Simulation summary

formula & space group & system & functional & formation energy in the +1 charge state with the Fermi level at the valence band maximum [eV] & formation energy in the 0 charge state with the Fermi level at the valence band maximum [eV] \\
\hline
ThOSe (thorium oxyselenide) & P4/nmm & antisite Se on the O sublattice (SeO), under the most favorable growth conditions for the defect & r2SCAN with HSE06 band edges & 2.58 & 2.61 \\